First-principles data

Within r2SCAN+SOC, Se on the Br site in tetragonal Y₂O₂BrI [P4mm, No. 99] (1 in 4) is found to have a net spin moment of the cell of 0.961 μB and a largest orbital moment on one atom, in size of 0.005 μB.
As substituting for O in rhombohedral KNbO3 [R3m] (1 in 21) was studied in r2SCAN+D3(BJ)-ATM, where its net spin moment of the cell equals 1 μB and its largest spin moment on one atom equals 0.446 μB.